Calculations on AlCu2 [Cmcm] with r2SCAN yield a real part of the dielectric constant at a wavelength of 633 nm of -1.5 and a dielectric loss factor ε″ at 633 nm wavelength of 10.
With r²SCAN+rVV10, we obtain for Ce3PaSe8Tl3 [R-3m] a Ce spin moment magnitude (with SOC) of 1.00 μB, a Pa spin moment magnitude (with SOC) of 0.85 μB and a net spin moment with SOC of 3.90 μB per formula unit.